tetragonal Ta3Nb4Rh (110) [P4/mmm, no. 123], 11.5 Å film / optB88-vdW / density of states within about 0.2 eV of the Fermi level 1.184 states/eV per atom
hexagonal TaNiSi (10-10) [P-62m, no. 189], 5.3 Å film / DFT-PBEsol / density of states within about 0.2 eV of the Fermi level 0.961 states/eV per atom
monoclinic RuNi4Al5 (100) [C2/m, no. 12], 17.8 Å film / DFT-PBEsol / density of states within about 0.2 eV of the Fermi level 0.440 states/eV per atom
tetragonal WRu2Zn (110) [P4/mmm, no. 123], 4.3 Å film / HISS / density of states within about 0.2 eV of the Fermi level 0.562 states/eV per atom
CaYCu2Ge2 [P-3m1], (11-20) surface, 4.2 Å film / DFT-HSE06 / density of states within about 0.2 eV of the Fermi level 0.351 states/eV per atom
SrCaPtAu, (110) film, about 8 Å thick, with Pd for the outermost Au / DFT (LDA) (remark: doubtful) / density of states within about 0.2 eV of the Fermi level 0.308 states/eV per atom
Mg6Ir2Rh, film with its surfaces parallel to the (0001) planes, about 8 Å thick (on the ordered crystal's own axes), with Hg for the outermost Mg / DFT-PBEsol / density of states within about 0.2 eV of the Fermi level 0.456 states/eV per atom
layered perovskite distrontium ruthenate (100), 9.6 Å film / DFT-HSE06 / density of states within about 0.2 eV of the Fermi level 0.321 states/eV per atom